In1 P1 Y2 (R-3m), neutral P vacancy, 28-atom supercell, referenced to the pure elements | LDA (remark: doubtful: it includes the strain energy of another functional's geometry) | defect formation energy 4.26 eV
K2PtC6N6 (P-31m), As substituting for C, 1 in 18 | TASK | total spin magnetic moment of the cell 1 Bohr magnetons | maximum atom-resolved spin moment 0.590 Bohr magnetons
Al2 Cu1 Hf2 Ni3 (P3m1) | r2SCAN | unit-cell parameter a 4.085 angstrom | c lattice constant 7.972 angstrom
SnSi2 (Pm), neutral Si vacancy (site 3 of 8), 24-atom cell, Sn-rich | optB86b-vdW (remark: doubtful: it includes the strain energy of another functional's geometry) | defect formation energy 1.66 eV